Calculated properties

r2SCAN run on ordered In0.4Ga0.2Al0.4P (space group I-4m2) finished: lattice constant a = 3.983 Å, lattice constant c = 28.29 Å, density = 3.760 g/cm³, mean distance to the nearest neighbour = 2.414 Å
HSE06+D3 run on ordered Hf0.5Zr0.5S2 (space group P2/m) finished: lattice constant a = 6.303 Å, lattice constant b = 3.639 Å, lattice constant c = 12.31 Å, density = 4.750 g/cm³, mean distance to the nearest neighbour = 2.536 Å, β of the conventional cell = 99.67 °